DFT results

Crystal & System & Method & Remark & Isotropic ¹¹⁹Sn hyperfine coupling a [MHz] & Axial ¹¹⁹Sn hyperfine coupling b (A∥ = a + 2b) [MHz] \\
\hline
cassiterite (tin dioxide) & indium dopant on a tin site (InSn), charge 0, spin 1/2, about Cs symmetry, nucleus: Sn with 6 O at 2.06 to 2.08 Å, 4.78 Å from the atom with the most spin, mean of 2 alike & r²SCAN on HSE06 geometries & the isotropic part lacks core polarization & 28.3 & -0.37 \\